Computed values

- beta′-NbRu: SCAN density of states within about 0.2 eV of the Fermi energy 1.046 states/eV per atom, Fermi velocity averaged over the Fermi surface 5.039 10⁵ m/s
- GaInAsSb (C2/m): GGA-PBE density of states within about 0.2 eV of the Fermi energy 0.376 states/eV per atom, Fermi velocity averaged over the Fermi surface 10.42 10⁵ m/s
- titanium niobium molybdenum nitride (TiNb2MoN4) (P-3m1), under biaxial strain of -0.5% in the (0001) plane: AM05 density of states within about 0.2 eV of the Fermi energy 0.394 states/eV per atom
- Ag-Li-Ga compound Ag3Li3Ga2 (P-6m2): GGA-PBEsol density of states within about 0.2 eV of the Fermi energy 0.344 states/eV per atom
- Pd-Au-Ag-In compound PdAuAgIn (F-43m), under biaxial strain of +1.5% in the (111) plane: GGA-PBEsol density of states within about 0.2 eV of the Fermi energy 0.319 states/eV per atom, Fermi velocity averaged over the Fermi surface 11.60 10⁵ m/s
- Zn-Ti-Ir compound ZnTiIr2 (Fm-3m), under biaxial strain of -1.6% in the (111) plane: PW91 (remark: doubtful) density of states within about 0.2 eV of the Fermi energy 0.100 states/eV per atom
- calcium sulfide (CaS3) (Pmm2), at 1 gigapascals: LAK (remark: doubtful) density of states within about 0.2 eV of the Fermi energy 0.148 states/eV per atom
- face-centered cubic Ru: GGA-PBEsol density of states within about 0.2 eV of the Fermi energy 1.052 states/eV per atom, Fermi velocity averaged over the Fermi surface 6.926 10⁵ m/s, Voigt–Reuss–Hill shear modulus 199.6 GPa, Young's modulus (Voigt–Reuss–Hill average) 501.5 GPa, elastic constant C11 516.9 GPa, elastic constant C12 256.0 GPa; vs experimental value: Ru (P63/mmc): Young's modulus 412 GPa (approximate); Ru (hcp, P63/mmc): shear modulus 173 GPa
- Pt-Co-Ni compound PtCoNi2 (R3m): GGA-PBE density of states within about 0.2 eV of the Fermi energy 1.313 states/eV per atom, Fermi velocity averaged over the Fermi surface 2.863 10⁵ m/s, DOS spin polarization near E_F -72.44 %, largest local spin magnetic moment μ_spin 1.830 μ_B, direction-averaged Drude plasma frequency 6.147 eV, in-plane Drude plasma frequency 6.636 eV
- PNiSe3 (C2/m), at 4.5 GPa: r²SCAN+rVV10 density of states within about 0.2 eV of the Fermi energy 0.634 states/eV per atom
- Mg2CuGeO4 (Cm): r²SCAN+rVV10 density of states within about 0.2 eV of the Fermi energy 0.314 states/eV per atom
- Ru-Co compound Ru7Co (Amm2), uniaxial [001] strain of +0.5%: GGA-PBEsol density of states within about 0.2 eV of the Fermi energy 0.950 states/eV per atom, strain energy per atom 0.441 meV atom⁻¹, uniaxial stress (tension positive) 2.366 GPa
- Ti-Pd-Zn compound TiPdZn2 (Fm-3m): revPBE density of states within about 0.2 eV of the Fermi energy 0.505 states/eV per atom, Fermi velocity averaged over the Fermi surface 3.125 10⁵ m/s
- ordered Bi2Se0.5Te2.5 (Cm), at 4 gigapascals: vdW-DF-cx density of states within about 0.2 eV of the Fermi energy 0.068 states/eV per atom
- ZrHfCN (R3m): MS2 density of states within about 0.2 eV of the Fermi energy 0.230 states/eV per atom, Fermi velocity averaged over the Fermi surface 8.874 10⁵ m/s
- ThCr2Si2-type BaRu2As2 (I4/mmm): GGA-PBE density of states within about 0.2 eV of the Fermi energy 0.362 states/eV per atom